Simulation summary

At the r2SCAN level, Zr migration by the vacancy mechanism in RhSi [Pnma] (on Rh's site, paired with a vacancy of Rh, axes b < a < c) shows a net Bader charge of the Zr atom in the transition state of 1.56 e, a μ(Zr) at the transition state of 0 μ_B, a saddle-point relaxation volume of 8.8 Å3, a d_min(Zr-Si) at the TS of 2.57 Å and a d_min(Zr-Rh) at the TS of 2.78 Å.
At the r²SCAN on r²SCAN+rVV10 geometries level, a Zr atom (bonded to 4 N, and to 2 Al of the surface) of intact adsorbed Zr(NMe2)4 on bare Al(111) (coverage 0.91 per nm²) shows a ground-state q_Bader(Zr) of 2.14 e, a final-state Bader charge of Zr, including the core-hole charge of 1.70 e and a change in adsorbate Bader electron population from the ground state to the core-hole state (overestimates electron transfer) of 1.18.
At the r2SCAN level, the Mg_{Hf}–Zr_{Hf} pair in monoclinic HfO2 (charge 0, atom: Zr with 7 O at 2.04 to 2.27 Å, part of the defect) shows a Zr Bader charge q (ground state) of 2.65 e.
According to r2SCAN, Zr substituted at the W position in non-crystalline W36Si14N50 (mean of the per-site values) (remark: a learned potential made the glass) has a Q_B(Zr) of 1.99 e, a V_B(Zr) of 12.3 Å3, a magnetic moment per Zr atom of 0 μ_B and a minimum interatomic distance to Zr of 2.12 Å.
At the r2SCAN level, Hf on Zr's site next to a vacancy of O in monoclinic ZrO2 [P21/c] (charge 0, on the O site with 4 Zr at 2.15 to 2.27 Å, atom: Zr with 6 O at 2.05 to 2.26 Å, 2.2 Å from the defect) (remark: the vacancy's electrons may be shared out unevenly) shows a Zr Bader charge q (ground state) of 2.06 e and a Zr Bader charge variation ΔQ with respect to the perfect lattice of -0.60 e.
At the r2SCAN level, Zn on In's site next to Zr on In's site in bixbyite In2O3 [Ia-3] (charge 0, on the In site with 6 O at 2.18 Å and the In site with 6 O at 2.13 to 2.23 Å, atom: Zr with 6 O at 2.04 to 2.21 Å, part of the defect) shows a Zr Bader charge q (ground state) of 2.64 e.